silver aluminium oxide (P6_3/mmc, no. 194), +1.5% biaxial strain parallel to (11-20), zero out-of-plane strain by r2SCAN+D3(BJ) => lowest optical phonon at the zone centre (negative if imaginary) 54.22 cm⁻¹, mean electronic relative permittivity 5.343, long-wavelength refractive index (mean over directions) 2.312
CsY2TlSe4 (P-6m2, no. 187) by MACE-MPA-0 (machine-learned potential) => volume 32 Å³ per atom
ordered In0.5Ga0.5MoO4 (P-3m1, no. 164) by TM => mean electron effective mass 2.27 electron masses
Ba2La4S5O3 (Cm) by PBEsol+D3(BJ) => calculated band gap 2.3 eV
CaYPS (R3m, no. 160) by PET-OMat-S (machine-learned potential) (remark: without LO-TO splitting) => highest zone-center phonon frequency 299 cm⁻¹
Sr2Pt3Zn (R-3m, no. 166) by GGA-PBEsol => density of states within about 0.4 eV of the Fermi level 0.345 states/eV per atom, highest zone-centre vibration of the computed cell 206.7 cm⁻¹
SBr (Aea2, no. 41) by r2SCAN+D3(BJ) (remark: doubtful: it relaxed to a cell whose proportions differ from the given one's by over 8%; without LO-TO splitting) => highest zone-center phonon frequency 575 cm⁻¹
InGaSbN (P4/nmm, no. 129) by HSE => volume 21 Å³ per atom
ordered HgW0.5Mo0.5N2 (P-6m2, no. 187) by r2SCAN-L => density of states within about 0.2 eV of the Fermi level 0.429 states/eV per atom
calcium dibromide (R-3m, no. 166), at the lattice parameters of CaCl2 by M05 => calculated smallest direct gap 7.128 eV
Ti2ZrAl6 (P6/mmm) by revTPSS => volume 17 Å³ per atom
Ga5P3As2 (Cm), at 1 GPa by r²SCAN => volume 21 Å³ per atom
In7P4As3 (R3m, no. 160) by PET-OMAD-S (machine-learned potential) (remark: without LO-TO splitting) => highest zone-center phonon frequency 320 cm⁻¹
Ca2Pb3O8 (C2/m, no. 12), pressure: 15 GPa by r²SCAN => lattice constant a 11.01 Å, lattice constant b 6.433 Å, lattice constant c 5.370 Å, density 7.797 g/cm³, mean distance to the nearest neighbour 2.137 Å
ordered Hg0.8Mg0.2Se0.8Te0.2 (Imm2, no. 44) by GGA-PBEsol => bulk modulus 48 GPa
AgNiSn (P4_2/mmc, no. 131) by PET-OMat-S (machine-learned potential) => formation energy -0.1 eV per atom